formula, symmetry, method, calculated E_gap [eV]
HgBaRa₂Na₂As₂S₂, P3̄m1, HSE06, 1.6
AuLu₃O₆, P1̄, r2SCAN, 2.1
VNi₁₅Si₈O₃₂, R3̄m, r2SCAN+U, 1.5
NiScB₄, I4/mmm, r2SCAN, 0.0